At the r2SCAN+rVV10 on rev-vdW-DF2 geometries level, an ordered monolayer of the aminosilane C22H49NSi (O-H* + R-SiMe2(NMe2) → O-SiMe2R* + HNMe2, R = octadecyl) on hydroxylated rutile SnO2(110), with 4.7 terminal OH and 4.7 bridging OH per nm² (3.11 molecules per nm², 2 per cell) (remark: not checked against measurements; sensitive to the slab's thickness) shows a reaction energy per molecule relative to the uncoated surface and gas-phase molecules (negative = favorable) of -1.73 eV. At the r2SCAN+rVV10 on rev-vdW-DF2 geometries level, an ordered monolayer of the alkyne C14H26 (R-C≡CH → RCC* + ½ H2, R = dodecyl) on Ta(110) (clean surface) (5.21 molecules per nm², 2 per cell) (remark: not checked against measurements) shows a reaction energy per molecule relative to the uncoated surface and gas-phase molecules (negative = favorable) of -5.16 eV and a work function of the unfunctionalized surface of 5.00 eV. According to r2SCAN+rVV10 on rev-vdW-DF2 geometries, an ordered monolayer of the sulfonic acid C6H6O3S (R-SO3H → RSO3* + ½ H2, R = phenyl) on Rh(111) (clean surface) (4.6 molecules per nm², 2 per cell) (remark: not checked against measurements) has a reaction energy per molecule relative to the uncoated surface and gas-phase molecules (negative = favorable) of -1.83 eV and a work function of the unfunctionalized surface of 5.25 eV. According to optB88-vdW on rev-vdW-DF2 geometries, an ordered monolayer of C6H6O (R-OH → RO* + H*, R = phenyl, H* on a surface anion) on uncovered β-Ga2O3 (010) surface (4.37 molecules per nm², 3 per cell) (remark: not checked against measurements; the uncoated surface has a lower, rebuilt form) has a reaction energy per molecule relative to the uncoated surface and gas-phase molecules (negative = favorable) of -2.27 eV. At the rev-vdW-DF2 level, an ordered monolayer of the thiol C10H5F17S (R-SH → RS* + ½ H2, R = 1H,1H,2H,2H-perfluorodecyl) on Ni(111) (clean surface) (2.75 molecules per nm², 1 per cell) (remark: not checked against measurements) shows a reaction energy per molecule relative to the uncoated surface and gas-phase molecules (negative = favorable) of -2.35 eV, a reaction energy per unit area relative to the uncoated surface and gas-phase molecules (negative = favorable) of -6.5 eV/nm² and a work function of the unfunctionalized surface of 5.36 eV. According to optB88-vdW on rev-vdW-DF2 geometries, an ordered monolayer of the phosphonic acid C6H6F9O3P (R-PO(OH)2 → RPO3H* + ½ H2, R = 1H,1H,2H,2H-perfluorohexyl) on bare Ir(111) (2.24 molecules per nm², 1 per cell) (remark: not checked against measurements; a thicker slab probably binds a little more strongly) has a reaction energy per molecule relative to the uncoated surface and gas-phase molecules (negative = favorable) of -1.71 eV. According to optB88-vdW on rev-vdW-DF2 geometries, an ordered monolayer of the phosphonic acid C12H24F3O3P (R-PO(OH)2 → RPO3H* + ½ H2, R = 12,12,12-trifluorododecyl) on bare Au(111) (3.43 molecules per nm², 1 per cell) (remark: not checked against measurements; without the herringbone reconstruction) has a reaction energy per molecule relative to the uncoated surface and gas-phase molecules (negative = favorable) of -1.90 eV. At the optB88-vdW on rev-vdW-DF2 geometries level, an ordered monolayer of the amine C6H7N (R-NH2 → RNH2*, R = phenyl) on bare wurtzite ZnO(10-10) (3.98 molecules per nm², 2 per cell) (remark: not checked against measurements) shows a reaction energy per molecule relative to the uncoated surface and gas-phase molecules (negative = favorable) of -1.77 eV. At the r2SCAN+rVV10 on rev-vdW-DF2 geometries level, an ordered monolayer of the thiol C4H10S (R-SH → RS* + ½ H2, R = butyl) on bare CoSi2(111), ending in a Si-Co-Si trilayer (3.28 molecules per nm², 2 per cell) (remark: not checked against measurements) shows a reaction energy per molecule relative to the uncoated surface and gas-phase molecules (negative = favorable) of -1.85 eV and a work function of the unfunctionalized surface of 5.34 eV. According to r2SCAN+rVV10 on rev-vdW-DF2 geometries, an ordered monolayer of the aminosilane C15H35NOSi (O-H* + R-SiMe2(NMe2) → O-SiMe2R* + HNMe2, R = 11-hydroxyundecyl) on α-Al2O3(0001) (hydroxylated, 15.3 μ-OH/nm²) (3.41 molecules per nm², 2 per cell) (remark: not checked against measurements) has a reaction energy per molecule relative to the uncoated surface and gas-phase molecules (negative = favorable) of -0.35 eV. At the rev-vdW-DF2 level, an ordered monolayer of the amine C10H6F17N (R-NH2 → RNH2*, R = 1H,1H,2H,2H-perfluorodecyl) on bare RuAl(110) surface (3.19 molecules per nm², 2 per cell) (remark: not checked against measurements; r2SCAN+rVV10's magnetism here may be an artefact) shows a reaction energy per molecule relative to the uncoated surface and gas-phase molecules (negative = favorable) of -1.79 eV, a reaction energy per unit area relative to the uncoated surface and gas-phase molecules (negative = favorable) of -5.7 eV/nm² and a work function of the unfunctionalized surface of 4.97 eV. At the optB88-vdW on rev-vdW-DF2 geometries level, an ordered monolayer of the phosphonic acid C11H25O3P (R-PO(OH)2 → RPO3H* + ½ H2, R = undecyl) on bare NiAl(110) surface (3.46 molecules per nm², 2 per cell) (remark: not checked against measurements) shows a reaction energy per molecule relative to the uncoated surface and gas-phase molecules (negative = favorable) of -3.59 eV.